Calculated properties

With DD-PBE0 on HSE06 geometries, we obtain for a defect pair of a carbon-for-oxygen substitution and a lanthanum-for-zirconium substitution in baddeleyite (ZrO$_2$) (charge 0, spin 1/2, on the O site with 4 Zr at a mean 2.21 Å, about C1 symmetry, nucleus: Zr with 6 O at 2.03 to 2.22 Å and 1 C at 2.54 Å, 2.54 Å from the atom with the most spin) (remark: the isotropic part lacks core polarization) an axial hyperfine parameter b of ⁹¹Zr (defined by A∥ = a + 2b) of -12.0 MHz.